DFT results

ωB97M(2) with measured sublimation enthalpies gives the reaction MoHCp(CO)3(g) + 1/4 CH3CH2OH(g) → Mo(s) + 13/8 CH2CHCCH(g) + 1/4 CH3CHO(g) + 3/2 CO2(g) (remark: the same calculation in ωB97M-V missed its lab check) a change in enthalpy on reaction, ΔH, at 298 K of 2.84 eV.